Computed values

Task: estimate the DFT (PBE) result for RbAuIBr2 (space group P-1) (remark: doubtful: it includes the strain energy of another functional's geometry).
Answer: energy of mixing from RbAuI3 and RbAuBr3 in the C2/m structure -1.742 meV/atom

Q: What does DFT (PBE) give for a (010) slab of Zn₂SrSi₂ (space group No. 44) (6.6 Å thick)?
A: The work function is 3.72 eV.

Q: What does PET-OMat-S (machine-learned potential) give for InZnNiLu (space group No. 216)?
A: The volume is 17.6 Å³ per atom.

Task: estimate the PBE+D3(BJ) result for the point defect P_O (next to 1 Cd and 3 Zn) in ordered Cd₀.₅Zn₀.₅O (space group No. 160) (x_P = 7.14%) (remark: doubtful).
Answer: net spin moment of the cell 1.063 μB

Q: What does DFT (PBEsol) give for Ni₄Co₂Fe (space group No. 166)?
A: The density of states within about 0.2 eV of the Fermi level is 1.081 states/eV per atom, the spin polarisation near the Fermi level is -66.56 % and the largest spin moment on one atom is 2.412 μB.

Task: estimate the DFT (PBEsol) result for a (111) slab of Tl₃Th (~11 Å thick, outermost Th replaced by Lu).
Answer: mean distance to the nearest neighbour 3.201 Å, height between the outermost atoms 8.552 Å and distance from a replaced site to the nearest atom of the rest of the film 3.103 Å

Task: estimate the DFT (PBEsol) result for the point defect V_Co⁰ (site 1 of 2) in Co₂LiO₄ (space group No. 10) (calculated in a cell of 28 atoms).
Answer: density of states within about 0.4 eV of the Fermi level 0.543 states/eV per atom, spin polarisation near the Fermi level -61.30 %, net spin moment of the cell 6.992 μB and largest spin moment on one atom 0.740 μB

Task: estimate the DFT (PBEsol) result for a (112̄0) slab of delta-tungsten mononitride (7.1 Å thick).
Answer: work function 4.56 eV
In experiments on WN (phase not stated), the work function is 5 eV.